DFT results

Within r²SCAN+rVV10, Sr<sub>3</sub>InP<sub>3</sub> (#64) is found to have a nearest-neighbour In–P distance of 2.55 angstrom and a nearest-neighbour Sr–P distance of 3.05 angstrom.
Mg<sub>9</sub>In<sub>4</sub> (#87) was studied in r²SCAN, where its nearest-neighbour Mg–In distance equals 3.10 angstrom.
Pr(HF)(BF4)2F (P21/m) was studied in r²SCAN, where its nearest-neighbour H–F distance equals 0.96 angstrom, its nearest-neighbour B–F distance equals 1.36 angstrom and its nearest-neighbour Pr–F distance equals 2.27 angstrom.
Gd3YFe4O12 (Pm) was studied in r²SCAN+U, where its nearest-neighbour Fe–O distance equals 2.00 angstrom, its nearest-neighbour Y–O distance equals 2.24 angstrom and its nearest-neighbour Gd–O distance equals 2.27 angstrom.
C11H8BrN3O (P-1) was studied in r²SCAN+rVV10, where its nearest-neighbour H–N distance equals 1.02 angstrom, its nearest-neighbour C–H distance equals 1.08 angstrom, its nearest-neighbour C–O distance equals 1.23 angstrom, its nearest-neighbour C–N distance equals 1.33 angstrom, its d<sub>NN</sub>(C–C) equals 1.38 angstrom and its nearest-neighbour C–Br distance equals 1.90 angstrom.
Tl<sub>4</sub>I<sub>3</sub>F (#71) was studied in r²SCAN+rVV10, where its nearest-neighbour Tl–F distance equals 2.60 angstrom and its nearest-neighbour Tl–I distance equals 3.42 angstrom.
Within r²SCAN, Sr<sub>2</sub>NiPdAl<sub>4</sub> (#38) is found to have a nearest-neighbour Ni–Al distance of 2.44 angstrom, a nearest-neighbour Pd–Al distance of 2.58 angstrom, a nearest-neighbour Sr–Ni distance of 3.02 angstrom and a nearest-neighbour Sr–Pd distance of 3.06 angstrom.
Within r²SCAN+rVV10, Tl2ZrBr6 (R-3) is found to have a nearest-neighbour Zr–Br distance of 2.63 angstrom and a nearest-neighbour Tl–Br distance of 3.33 angstrom.
Within r²SCAN, W<sub>3</sub>Ni<sub>2</sub>Ir<sub>2</sub> (#65) is found to have a d<sub>NN</sub>(Ni–Ni) of 2.32 angstrom, a nearest-neighbour Ni–Ir distance of 2.52 angstrom, a nearest-neighbour W–Ni distance of 2.62 angstrom and a d<sub>NN</sub>(W–W) of 2.70 angstrom.
Within r²SCAN, MgRh2Ga (Fm-3m) is found to have a nearest-neighbour Mg–Rh distance of 2.62 angstrom and a nearest-neighbour Rh–Ga distance of 2.62 angstrom.
Within r²SCAN, YPt<sub>2</sub>Zn<sub>5</sub> (#71) is found to have a nearest-neighbour Pt–Zn distance of 2.52 angstrom and a nearest-neighbour Y–Pt distance of 2.98 angstrom.
Within r²SCAN, AgPb<sub>2</sub>NpO<sub>8</sub> (#12) is found to have a nearest-neighbour Np–O distance of 1.88 angstrom, a nearest-neighbour Ag–O distance of 2.07 angstrom and a nearest-neighbour Pb–O distance of 2.17 angstrom.